formula	symmetry	system	method	remark	O 1s binding energy shift with respect to the corresponding site in the pristine bulk [eV]	ΔEB(O 1s) relative to the perfect-crystal O site average [eV]
monoclinic indium gallium zinc oxide (InGaZnO4)	P2/m	Al–F defect pair (Al_Ga–F_i), Ga and Zn ordered in rows, charge -1, atom: O with 1 Ga at 1.81 Å, 1 Al at 1.90 Å, 2 Zn at 2.18 Å and 1 F at 2.27 Å, 1.9 Å from the defect	PBEsol ΔSCF on r2SCAN geometries	such values missed their lab check	-1.00	-0.73